Computed values

r²SCAN+rVV10 run on O vacancy with 2 N in place of 2 O beside it near the interface of amorphous HfO2 on monolayer WS2, within non-crystalline HfO2, 1.1 Å from interface no. 1 (remark: one site in one model; a metastable level in HSE06; involves a charge at which two N have bonded as N2 or its anion; a nearby site is lower; a lower state of another sort isn't counted; includes a wider rearrangement of the stack; the same calculation in HSE06 missed its lab check) finished: CTL (+3/+2) referenced to the VBM of single-layer WS2 = 0.98 eV